First-principles data

Formula & Space group & Case & measured & Functional & Remark & Result \\
\hline
AlCuCa & I4/mmm & - & - & r2SCAN & - & theoretical density 3.347 g/cm3; mean distance to the closest neighbouring atom 2.716 angstrom; unit-cell edge length a 4.344 angstrom; lattice parameter c 13.74 angstrom; shortest Cu–X distance (X any atom) 2.536 angstrom \\
LaScO3 (lanthanum scandate) & R-3 & - & LaScO3 (perovskite, Pnma): density = 5.786 g/cm³ (from unit-cell volume) & r2SCAN & - & theoretical density 5.360 g/cm3; mean distance to the closest neighbouring atom 2.149 angstrom; unit-cell edge length a 5.690 angstrom; lattice parameter c 15.37 angstrom; mean Sc-site bond distance (CN = 6) 2.142 angstrom \\
GaCdSbSe & R3m & - & - & r2SCAN & - & theoretical density 5.509 g/cm3; mean distance to the closest neighbouring atom 2.566 angstrom; unit-cell edge length a 4.328 angstrom; lattice parameter c 21.34 angstrom; mean Sb-site bond distance (CN = 4) 2.680 angstrom \\
AlPd5 & P4/mmm & - & - & r2SCAN & - & theoretical density 10.57 g/cm3; mean distance to the closest neighbouring atom 2.660 angstrom; unit-cell edge length a 2.827 angstrom; lattice parameter c 10.99 angstrom; mean Pd-site bond distance (CN = 12) 2.774 angstrom \\
CsCl2 & C2/m & - & - & PBEsol & - & theoretical density 2.997 g/cm3; mean distance to the closest neighbouring atom 2.754 angstrom; lattice parameter c 10.70 angstrom; β angle of the conventional unit cell 107.8 degrees; average Cl-site bond length (first coordination sphere) 2.430 angstrom \\
Re4Nb & I4/mmm & - & - & r2SCAN & - & theoretical density 18.11 g/cm3; mean distance to the closest neighbouring atom 2.705 angstrom; unit-cell edge length a 3.121 angstrom; lattice parameter c 15.78 angstrom; mean Re-site bond distance (CN = 8) 2.710 angstrom \\
Ag2Cu2Ca & I4/mmm & - & - & r2SCAN & - & theoretical density 6.812 g/cm3; mean distance to the closest neighbouring atom 2.596 angstrom; unit-cell edge length a 4.094 angstrom; lattice parameter c 11.14 angstrom; mean Cu-site bond distance (CN = 9) 2.805 angstrom \\
Ga3In2AsP4 & R3m & - & - & r2SCAN & - & theoretical density 4.622 g/cm3; mean distance to the closest neighbouring atom 2.420 angstrom; unit-cell edge length a 4.006 angstrom; lattice parameter c 49.45 angstrom; mean P-site bond distance (CN = 4) 2.448 angstrom \\
PtCu2Fe & P4/mmm & - & - & r2SCAN & - & theoretical density 12.23 g/cm3; mean distance to the closest neighbouring atom 2.599 angstrom; average bond length from Fe to its 12 closest atoms 2.628 angstrom; average bond length from Cu to its 12 closest atoms 2.628 angstrom \\
Cd5ZnTe6 & P31m & - & - & r2SCAN & - & theoretical density 5.660 g/cm3; mean distance to the closest neighbouring atom 2.760 angstrom; unit-cell edge length a 7.926 angstrom; lattice parameter c 7.512 angstrom; average bond length from Zn to its 4 closest atoms 2.664 angstrom; average bond length from Cd to its 4 closest atoms 2.838 angstrom \\
HgPb2Sn3Te6 & C2/m & - & - & r2SCAN & - & theoretical density 7.395 g/cm3; mean distance to the closest neighbouring atom 3.143 angstrom; unit-cell edge length a 19.86 angstrom; lattice constant b 4.515 angstrom; lattice parameter c 8.928 angstrom; β angle of the conventional unit cell 103.0 degrees \\
BaGeS2 & Pm & - & - & r2SCAN & - & theoretical density 4.301 g/cm3; mean distance to the closest neighbouring atom 2.543 angstrom; unit-cell edge length a 4.453 angstrom; lattice constant b 4.165 angstrom; lattice parameter c 5.952 angstrom; β angle of the conventional unit cell 106.6 degrees \\
CaLiZrIn & F-43m & - & - & r2SCAN & - & theoretical density 4.380 g/cm3; mean distance to the closest neighbouring atom 3.147 angstrom; unit-cell edge length a 7.267 angstrom; mean Zr-site bond distance (CN = 8) 3.147 angstrom \\
In3AlN4 & Amm2 & - & - & r2SCAN & - & theoretical density 6.251 g/cm3; mean distance to the closest neighbouring atom 2.020 angstrom; unit-cell edge length a 3.412 angstrom; lattice constant b 6.858 angstrom; lattice parameter c 9.704 angstrom; mean N-site bond distance (CN = 4) 2.101 angstrom \\
In4PtPd3 & Pm & - & - & r2SCAN & - & theoretical density 11.07 g/cm3; mean distance to the closest neighbouring atom 2.757 angstrom; unit-cell edge length a 5.537 angstrom; lattice constant b 4.472 angstrom; lattice parameter c 5.899 angstrom; β angle of the conventional unit cell 90.67 degrees \\
Al2InN3 & Cc & - & - & r2SCAN & - & theoretical density 4.899 g/cm3; mean distance to the closest neighbouring atom 1.927 angstrom; unit-cell edge length a 5.590 angstrom; lattice constant b 9.730 angstrom; lattice parameter c 5.554 angstrom; β angle of the conventional unit cell 108.9 degrees \\
Hf2TiSe5S & Cm & - & - & r²SCAN+D3(BJ) & - & theoretical density 6.450 g/cm3; mean distance to the closest neighbouring atom 2.563 angstrom; unit-cell edge length a 13.85 angstrom; lattice constant b 3.668 angstrom; lattice parameter c 8.796 angstrom; β angle of the conventional unit cell 106.6 degrees \\
GeVCSn & Cc & at 5 GPa & - & r2SCAN & - & theoretical density 6.972 g/cm3; mean distance to the closest neighbouring atom 2.032 angstrom; mean V-site bond distance (CN = 2) 1.927 angstrom \\
CrLiBr4 & I-4 & - & - & PBEsol & - & theoretical density 3.623 g/cm3; mean distance to the closest neighbouring atom 2.383 angstrom; unit-cell edge length a 6.406 angstrom; lattice parameter c 8.455 angstrom; mean Cr-site bond distance (CN = 4) 2.350 angstrom \\
CuLa4Mg & P4/mmm & - & - & r2SCAN & - & theoretical density 5.832 g/cm3; mean distance to the closest neighbouring atom 3.300 angstrom; unit-cell edge length a 3.798 angstrom; lattice parameter c 12.70 angstrom; mean Cu-site bond distance (CN = 8) 3.170 angstrom \\
CaBa4Se5 & I4/mmm & - & - & r2SCAN & - & theoretical density 4.688 g/cm3; mean distance to the closest neighbouring atom 3.166 angstrom; unit-cell edge length a 4.631 angstrom; lattice parameter c 32.50 angstrom; mean Se-site bond distance (CN = 6) 3.267 angstrom \\
CsIrSe2 & P63/mmc & - & - & r2SCAN & - & theoretical density 7.880 g/cm3; mean distance to the closest neighbouring atom 2.782 angstrom; unit-cell edge length a 3.925 angstrom; lattice parameter c 15.26 angstrom; mean Se-site bond distance (CN = 3) 2.546 angstrom \\
GaAl2Zn6V3 & C2/m & - & - & r2SCAN & - & theoretical density 6.747 g/cm3; mean distance to the closest neighbouring atom 2.655 angstrom; unit-cell edge length a 9.392 angstrom; lattice constant b 5.324 angstrom; lattice parameter c 6.585 angstrom; β angle of the conventional unit cell 91.48 degrees \\
half-Heusler titanium cobalt antimonide & - & -2% strain applied along the [110] axis & - & r2SCAN & - & theoretical density 7.638 g/cm3; mean distance to the closest neighbouring atom 2.504 angstrom; distance from cobalt to the closest atom in its first coordination shell 2.497 angstrom; longest Co–neighbour distance in the first coordination sphere 2.557 angstrom; strain averaged over the two transverse directions 0.582 % \\
Cr2InGaO6 & Pm & - & - & PBEsol & doubtful: the cells may differ in a second way, such as a distortion that only some of them made, so their differences needn't come from the stated change & theoretical density 5.948 g/cm3; unit-cell edge length a 4.858 angstrom; lattice parameter c 7.118 angstrom; β angle of the conventional unit cell 90.96 degrees \\
RuMo2 & I4/mmm & - & - & r2SCAN & - & theoretical density 10.67 g/cm3; mean distance to the closest neighbouring atom 2.672 angstrom; unit-cell edge length a 3.138 angstrom; lattice parameter c 9.261 angstrom; mean Mo-site bond distance (CN = 14) 2.878 angstrom \\
MoKCs2Br3F3 & Fmm2 & - & - & HSE06 & - & theoretical density 3.939 g/cm3; mean distance to the closest neighbouring atom 2.578 angstrom; unit-cell edge length a 9.329 angstrom; lattice constant b 11.63 angstrom; lattice parameter c 10.85 angstrom; average distance from Br to the nearest atom 2.634 angstrom \\
MoNiSi & Imma & - & - & r2SCAN & - & theoretical density 8.325 g/cm3; mean distance to the closest neighbouring atom 2.453 angstrom; unit-cell edge length a 4.684 angstrom; lattice constant b 4.793 angstrom; lattice parameter c 6.495 angstrom; mean Si-site bond distance (CN = 6) 2.354 angstrom \\
GaAgAu2 & P4/mmm & - & - & r2SCAN & - & theoretical density 13.66 g/cm3; mean distance to the closest neighbouring atom 2.810 angstrom; unit-cell edge length a 3.501 angstrom; lattice parameter c 5.672 angstrom; mean Au-site bond distance (CN = 13) 3.000 angstrom \\
InTi2N & R3m & - & InTi2N (P63/mmc): density = 6.54 g/cm³ (theoretical density from lattice parameters) & r2SCAN & - & theoretical density 6.513 g/cm3; mean distance to the closest neighbouring atom 2.313 angstrom; unit-cell edge length a 3.059 angstrom; lattice parameter c 21.20 angstrom; mean Ti-site bond distance (CN = 3) 2.094 angstrom \\
Li2BiSbTe4 & P2/m & - & - & r2SCAN & - & theoretical density 6.056 g/cm3; mean distance to the closest neighbouring atom 3.055 angstrom; unit-cell edge length a 7.540 angstrom; lattice constant b 4.364 angstrom; lattice parameter c 7.557 angstrom; β angle of the conventional unit cell 109.5 degrees \\
CuInLa2Si2 & P-6m2 & - & - & r2SCAN & - & theoretical density 5.988 g/cm3; mean distance to the closest neighbouring atom 2.732 angstrom; unit-cell edge length a 4.321 angstrom; lattice parameter c 8.786 angstrom; mean In-site bond distance (CN = 3) 2.495 angstrom \\